Computed values

formula; symmetry; system; theory; remark; result; expt.
W₂MoSi₆; Fmmm, #69; -; PBEsol; -; electronic DOS in a window of about ±0.2 eV centered on the Fermi energy 0.084 states/eV per atom; -
Si₂CGe; R3m, #160; (11-20)-oriented surface, 6.6 Å thick film; LDA; -; electronic DOS in a window of about ±0.2 eV centered on the Fermi energy 0.330 states/eV per atom; -
CoPd₂Ni; Pmm2, #25; (110)-oriented surface, 10.6 Å thick film; r2SCAN; doubtful: it includes the strain energy of another functional's geometry; surface energy 1.62 J/m²; -
BiSeI; Pnma, #62; (010)-oriented surface, 6.3 Å thick film; MACE-MPA-0 (machine-learned potential); -; surface energy 0.30 J/m²; -
WSSe; C2/m, #12; 2D form, 1-layer slab; PBE+D3(BJ); -; IP 5.31 eV; -
HfZr₃; P6₃/mmc, #194; (0001)-oriented surface, 10.2 Å thick film; PBEsol; -; surface energy 1.81 J/m²; -
CsKNa₂Se₂; P-4m2, #115; -; PET-OMAD-S (machine-learned potential); -; cell volume per atom 35.1 Å³ per atom; -
hexagonal WSi2; P6222; (0001) surface, 8.8 Å film; PBE; -; electron work function 4.27 eV; WSi2 (I4/mmm): work function 4.7 eV (approximate mid-value of reported values)